Crystal	Symmetry	Method	Calculated blueshift of the absorption onset from the bandgap [eV]	E$_{onset}$ (direct absorption, α = 10/μm) [eV]	Absorption coefficient at 589 nm from direct transitions [per μm]	Ideal PCE at 0.5 μm absorber thickness (direct transitions only) [%]
WFeLaNaO$_6$	P2$_1$	r2SCAN+U shifted to the HSE06 gap	0.09	2.84	0.00	10.9